Compound	Space group	Method	Remark	Total magnetic moment per atom [μB/atom]	measured
Lu2Se3	Fddd	r2SCAN	-	0.00	-
Nd2Zr2O7	Fd-3m	r2SCAN	4f moments left out	0.00	-
Cu2ZnSiSe2S2	No. 116	r²SCANh	-	0.00	-
MoOsIrPt	No. 10	LDA	-	0.00	-
LiMg3Ir2GaGe	No. 164	r²SCAN+rVV10	-	0.00	-
ZnIn4As4Te	Cc	r2SCAN	-	0.00	-
Ba7Ta16TcO48	No. 8	r2SCAN	the magnetic order is undecided	0.00	-
Zr24Sn7PoO64	No. 215	r2SCAN	-	0.00	-
Mg2PI	No. 164	HSE06	-	0.00	-
RhPd3Si2	No. 26	r2SCAN	-	0.00	-
Mg15Sn16GeBP31	No. 1	r²SCANh	-	0.00	-
KGaTi2O6	No. 63	r²SCAN+rVV10	-	0.00	-
Na2Si(PO4)2	P-3	r2SCAN	-	0.00	-
titanium monoantimonide (TiSb)	No. 198	r2SCAN	-	0.00	-
NbIn7Sb8	No. 216	r²SCAN+rVV10	-	0.00	-
Bi6NbO8Cl7	No. 11	r²SCAN+D4	-	0.00	-
ScVRu2	No. 123	r2SCAN	-	0.00	-
TiNi8InGa6	P4/mmm	r²SCAN+rVV10	-	0.00	-
Ta4W18SbP	No. 99	PBEsol	-	0.00	-
NiBe16Si16As32	No. 1	r2SCAN	-	0.00	-
Mn3GaC	No. 221	r2SCAN	-	0.00	saturation moment per atom 0.852 μB (cubic perovskite, ferromagnetic cubic phase)
Ca5Bi3	No. 193	r²SCAN+rVV10	-	0.12	-
TlAgZn14S16	No. 44	r²SCANh	-	0.00	-
HgAuTeI	No. 51	HSE06+D3	-	0.00	-